Simulation summary

When Co(acac)2 adsorbed on Si-terminated CoSi2(111) (acac: acetylacetonate) is calculated with optB88-vdW//rev-vdW-DF2 (remark: the same calculation in rev-vdW-DF2 missed its lab check on binding energies), the harmonic-oscillator adsorption free energy at 10 Pa, 200 °C is -0.35 eV, the harmonic-oscillator adsorption free energy at 10 Pa, 300 °C is 0.00 eV and the harmonic-oscillator adsorption free energy at 10 Pa, 400 °C is 0.35 eV. When adsorbed PtF₄ on the Si-terminated (011) facet of PtSi (axes chosen so that b < a < c) is calculated with RPBE//rev-vdW-DF2 (remark: the same calculation in rev-vdW-DF2 missed its lab check on binding energies), the harmonic-oscillator adsorption free energy at 10 Pa, 200 °C is -3.17 eV, the harmonic-oscillator adsorption free energy at 10 Pa, 300 °C is -2.91 eV and the harmonic-oscillator adsorption free energy at 10 Pa, 400 °C is -2.65 eV. We ran r2SCAN+rVV10//rev-vdW-DF2 on SiH3Br adsorbed on Si-terminated C49-TiSi2(021) (axes a < c < b) (remark: the same calculation in rev-vdW-DF2 missed its lab check on binding energies; some starts fell apart, so it may be short-lived) and found that its harmonic-oscillator adsorption free energy at 10 Pa, 200 °C is 0.87 eV, its harmonic-oscillator adsorption free energy at 10 Pa, 300 °C is 1.11 eV and its harmonic-oscillator adsorption free energy at 10 Pa, 400 °C is 1.35 eV. When SiI₄ surface species on a NbSi₂(101̄2) slab with silicon termination is calculated with optB88-vdW//rev-vdW-DF2 (remark: the same calculation in rev-vdW-DF2 missed its lab check on binding energies; some starts fell apart, so it may be short-lived), the harmonic-oscillator adsorption free energy at 10 Pa, 200 °C is 0.32 eV, the harmonic-oscillator adsorption free energy at 10 Pa, 300 °C is 0.58 eV and the harmonic-oscillator adsorption free energy at 10 Pa, 400 °C is 0.84 eV. We ran RPBE//rev-vdW-DF2 on SiH₂F₂ surface species on a Mo₃Si(110) slab with silicon termination (remark: the same calculation in rev-vdW-DF2 missed its lab check on binding energies) and found that its harmonic-oscillator adsorption free energy at 10 Pa, 200 °C is 0.41 eV, its harmonic-oscillator adsorption free energy at 10 Pa, 300 °C is 0.68 eV and its harmonic-oscillator adsorption free energy at 10 Pa, 400 °C is 0.94 eV. We ran optB88-vdW//rev-vdW-DF2 on the O₂ adsorbate on Rh(111) (remark: the same calculation in rev-vdW-DF2 missed its lab check on binding energies; some starts fell apart, so it may be short-lived) and found that its harmonic-oscillator adsorption free energy at 10 Pa, 200 °C is -0.51 eV, its harmonic-oscillator adsorption free energy at 10 Pa, 300 °C is -0.26 eV and its harmonic-oscillator adsorption free energy at 10 Pa, 400 °C is -0.02 eV. When the AlH₂Cl adsorbate on Ru(0001) is calculated with RPBE//rev-vdW-DF2 (remark: the same calculation in rev-vdW-DF2 missed its lab check on binding energies), the harmonic-oscillator adsorption free energy at 10 Pa, 200 °C is -1.69 eV, the harmonic-oscillator adsorption free energy at 10 Pa, 300 °C is -1.44 eV and the harmonic-oscillator adsorption free energy at 10 Pa, 400 °C is -1.20 eV. We ran r2SCAN+rVV10//rev-vdW-DF2 on Hacac adsorbed on Al-terminated θ-CuAl2(001) (Hacac: acetylacetone (enol)) (remark: the same calculation in rev-vdW-DF2 missed its lab check on binding energies) and found that its harmonic-oscillator adsorption free energy at 10 Pa, 200 °C is -0.59 eV, its harmonic-oscillator adsorption free energy at 10 Pa, 300 °C is -0.28 eV and its harmonic-oscillator adsorption free energy at 10 Pa, 400 °C is 0.03 eV. We ran r2SCAN+rVV10//rev-vdW-DF2 on CO2 adsorbed on Si-terminated ZrSi2(021) (axes c < a < b) (remark: the same calculation in rev-vdW-DF2 missed its lab check on binding energies) and found that its harmonic-oscillator adsorption free energy at 10 Pa, 200 °C is 0.40 eV, its harmonic-oscillator adsorption free energy at 10 Pa, 300 °C is 0.65 eV and its harmonic-oscillator adsorption free energy at 10 Pa, 400 °C is 0.90 eV. When CH3 adsorbed on Si-terminated Mo5Si3(110) is calculated with RPBE//rev-vdW-DF2 (remark: the same calculation in rev-vdW-DF2 missed its lab check on binding energies), the harmonic-oscillator adsorption free energy at 10 Pa, 200 °C is -0.51 eV, the harmonic-oscillator adsorption free energy at 10 Pa, 300 °C is -0.26 eV and the harmonic-oscillator adsorption free energy at 10 Pa, 400 °C is -0.02 eV. We ran r2SCAN+rVV10//rev-vdW-DF2 on NiF2 adsorbed on Ni/Si-terminated NiSi(111) (remark: the same calculation in rev-vdW-DF2 missed its lab check on binding energies; some starts fell apart, so it may be short-lived) and found that its harmonic-oscillator adsorption free energy at 10 Pa, 200 °C is -3.07 eV, its harmonic-oscillator adsorption free energy at 10 Pa, 300 °C is -2.80 eV and its harmonic-oscillator adsorption free energy at 10 Pa, 400 °C is -2.54 eV. We ran optB88-vdW//rev-vdW-DF2 on cyclo[C(CH3)CH2CH2CH2CH2CH] adsorbed on Mo(110) (remark: the same calculation in rev-vdW-DF2 missed its lab check on binding energies) and found that its harmonic-oscillator adsorption free energy at 10 Pa, 200 °C is -0.11 eV, its harmonic-oscillator adsorption free energy at 10 Pa, 300 °C is 0.19 eV and its harmonic-oscillator adsorption free energy at 10 Pa, 400 °C is 0.48 eV. When CH₂CCH₂ on Al/Ir-terminated IrAl(110) is calculated with r2SCAN+rVV10//rev-vdW-DF2 (remark: the same calculation in rev-vdW-DF2 missed its lab check on binding energies), the harmonic-oscillator adsorption free energy at 10 Pa, 200 °C is -0.65 eV, the harmonic-oscillator adsorption free energy at 10 Pa, 300 °C is -0.38 eV and the harmonic-oscillator adsorption free energy at 10 Pa, 400 °C is -0.11 eV. When SiF₃CH₃ surface species on a NiSi₂(111) slab with silicon termination is calculated with optB88-vdW//rev-vdW-DF2 (remark: the same calculation in rev-vdW-DF2 missed its lab check on binding energies), the harmonic-oscillator adsorption free energy at 10 Pa, 200 °C is 0.78 eV, the harmonic-oscillator adsorption free energy at 10 Pa, 300 °C is 1.00 eV and the harmonic-oscillator adsorption free energy at 10 Pa, 400 °C is 1.22 eV. When the N₂ adsorbate on Cu(111) is calculated with optB88-vdW//rev-vdW-DF2 (remark: the same calculation in rev-vdW-DF2 missed its lab check on binding energies), the harmonic-oscillator adsorption free energy at 10 Pa, 200 °C is 0.75 eV, the harmonic-oscillator adsorption free energy at 10 Pa, 300 °C is 0.92 eV and the harmonic-oscillator adsorption free energy at 10 Pa, 400 °C is 1.08 eV. When Si₂Cl₆ on Co/Si-terminated CoSi(100) is calculated with rev-vdW-DF2 (remark: this method missed its lab check on binding energies; some starts fell apart, so it may be short-lived), the harmonic-oscillator adsorption free energy at 10 Pa, 200 °C is -0.36 eV, the harmonic-oscillator adsorption free energy at 10 Pa, 300 °C is -0.08 eV and the harmonic-oscillator adsorption free energy at 10 Pa, 400 °C is 0.19 eV. When the Ir(CH₂CHCH₂)(CO)₃ adsorbate on Ir(211) is calculated with r2SCAN+rVV10//rev-vdW-DF2 (remark: the same calculation in rev-vdW-DF2 missed its lab check on binding energies; some starts fell apart, so it may be short-lived), the harmonic-oscillator adsorption free energy at 10 Pa, 200 °C is -3.18 eV, the harmonic-oscillator adsorption free energy at 10 Pa, 300 °C is -2.85 eV and the harmonic-oscillator adsorption free energy at 10 Pa, 400 °C is -2.53 eV. We ran rev-vdW-DF2 on ScCl₃ on Al/Sc-terminated Al₃Sc(111) (remark: this method missed its lab check on binding energies) and found that its harmonic-oscillator adsorption free energy at 10 Pa, 200 °C is -1.61 eV, its harmonic-oscillator adsorption free energy at 10 Pa, 300 °C is -1.34 eV and its harmonic-oscillator adsorption free energy at 10 Pa, 400 °C is -1.07 eV. We ran optB88-vdW//rev-vdW-DF2 on C₂H₂ surface species on an Al₃Ti(110) slab with aluminum termination (remark: the same calculation in rev-vdW-DF2 missed its lab check on binding energies) and found that its harmonic-oscillator adsorption free energy at 10 Pa, 200 °C is -0.98 eV, its harmonic-oscillator adsorption free energy at 10 Pa, 300 °C is -0.72 eV and its harmonic-oscillator adsorption free energy at 10 Pa, 400 °C is -0.46 eV. When adsorbed HCHO on β-phase Mo₂N(001) with a mixed Mo–N termination is calculated with RPBE//rev-vdW-DF2 (remark: the same calculation in rev-vdW-DF2 missed its lab check on binding energies), the harmonic-oscillator adsorption free energy at 10 Pa, 200 °C is -0.08 eV, the harmonic-oscillator adsorption free energy at 10 Pa, 300 °C is 0.19 eV and the harmonic-oscillator adsorption free energy at 10 Pa, 400 °C is 0.45 eV. We ran optB88-vdW//rev-vdW-DF2 on cyclo[CH₂CH₂CH₂CH₂CHCH] on the Si termination of tetragonal WSi₂(112) (remark: the same calculation in rev-vdW-DF2 missed its lab check on binding energies) and found that its harmonic-oscillator adsorption free energy at 10 Pa, 200 °C is 0.02 eV, its harmonic-oscillator adsorption free energy at 10 Pa, 300 °C is 0.30 eV and its harmonic-oscillator adsorption free energy at 10 Pa, 400 °C is 0.58 eV. We ran optB88-vdW//rev-vdW-DF2 on cyclo[CH₂CH₂CH₂CHCH] on the Si termination of tetragonal MoSi₂(112) (remark: the same calculation in rev-vdW-DF2 missed its lab check on binding energies) and found that its harmonic-oscillator adsorption free energy at 10 Pa, 200 °C is 0.02 eV, its harmonic-oscillator adsorption free energy at 10 Pa, 300 °C is 0.30 eV and its harmonic-oscillator adsorption free energy at 10 Pa, 400 °C is 0.58 eV. When SiH₃Br on Si-terminated TiSi(210) (b < c < a setting) is calculated with rev-vdW-DF2 (remark: this method missed its lab check on binding energies), the harmonic-oscillator adsorption free energy at 10 Pa, 200 °C is -0.35 eV, the harmonic-oscillator adsorption free energy at 10 Pa, 300 °C is -0.09 eV and the harmonic-oscillator adsorption free energy at 10 Pa, 400 °C is 0.16 eV. We ran optB88-vdW//rev-vdW-DF2 on cyclo-CH₂CH₂CH₂CH₂CH₂ adsorbed on W(110) (remark: the same calculation in rev-vdW-DF2 missed its lab check on binding energies) and found that its harmonic-oscillator adsorption free energy at 10 Pa, 200 °C is 0.50 eV, its harmonic-oscillator adsorption free energy at 10 Pa, 300 °C is 0.74 eV and its harmonic-oscillator adsorption free energy at 10 Pa, 400 °C is 0.97 eV.